First-principles data

ScAlO₃ (space group R32), R32-type order, 88% pairs of dissimilar atoms; MACE-MPA-0 (machine-learned potential); stiffness matrix element C44 79.19 GPa; highest zone-center phonon frequency of the computed cell 714.1 cm-1; energy per atom referenced to the R32-ordered phase with 75% unlike pairs 6.558 meV/atom; ν_VRH 0.299; isotropic aggregate VP 9.056 km s⁻¹; shear sound speed (polycrystalline) 4.852 km s⁻¹; vs lab value: ScAlO3 (Pnma): transverse speed of sound = 4.86 km/s (polycrystal, bulk density 4.15 g/cm3); ScAlO3 (perovskite, Pnma): longitudinal speed of sound = 10.08 km/s (isotropic aggregate value)
TiSnS₄ (space group P3̄m1); PBE+D3(BJ); computed band gap Eg 0.26 eV
RuCo3Si4 (space group R3), +0.5% uniaxial strain along [1-100]; PBEsol; lattice parameter a 6.341 Å; lattice parameter c 7.786 Å; ρ 7.194 g cm⁻³; mean nearest-neighbor separation 2.307 Å; minimum distance from Ru to its nearest neighbors 2.363 Å; maximum first-shell bond length around ruthenium 2.796 Å
matlockite-type BaFCl (space group P4/nmm), at 4.5 GPa; r²SCAN+D4; me* 0.52 m0
h-BN (space group P6₃/mmc), -1% strain applied along the [112̄0] axis; PBE; me* 0.53 m0
cubic LaAlO3 (space group Pm-3m), +4.5% biaxial strain in the (111) plane, other dimensions held; PBE; harmonic mean of the directional hole effective masses 0.968 m0; energy relative to the unstrained structure 59.81 meV/atom; average in-plane stress (σxx + σyy)/2 (tensile > 0) 17.48 GPa
Ta₃SbSe₁₆I₂ (space group F222); PET-OMat-S (machine-learned potential); min. optical phonon freq. at Γ (imag. as negative) 27.02 cm-1
CdMnTe2 (space group Cm), -1.5% uniaxial strain along [010]; PET-OMat-S (machine-learned potential); average volume per atom 33.9 Å³ per atom
PbSiGe₂ (space group P3m1), -0.75% strain applied along the [0001] axis; PBE; density of states N(E) averaged over approximately EF ± 0.2 eV 0.145 states/eV per atom; energy relative to the unstrained structure 0.514 meV/atom; axial stress under uniaxial loading (tensile positive) -0.707 GPa
Ir4GeSi3 (space group R3); PBEsol; heat of formation -0.53 eV per atom
K2NaCl3 (space group P-3m1), +1.2% biaxial strain in the (0001) plane; HSE06@PBE; computed direct band gap 6.176 eV
AgAs₂ (space group I4/mmm); PBE; average volume per atom 21.4 Å³ per atom
Ni₂SeS (space group P6̄m2), [11̄00]–[0001] shear strain: +5.4%; LDA; average electron speed at the Fermi level 3.901 10⁵ m/s; energy relative to the unstrained structure 0.461 meV/atom; shear stress 0.240 GPa
AuO2 (space group Fd-3m); MACE-MPA-0 (machine-learned potential); polycrystalline shear modulus in the Voigt-Reuss-Hill approximation 31.13 GPa; VRH-averaged elastic modulus E 84.51 GPa; stiffness matrix element C11 122.7 GPa; stiffness matrix element C12 86.93 GPa; stiffness matrix element C44 45.07 GPa
In₆AsPO₈ (space group P23); SevenNet-0 (machine-learned potential); heat of formation -1.19 eV per atom
MgCdSSe (space group Pmm2), +1% strain applied along the [010] axis; PBE; computed band gap Eg 1.66 eV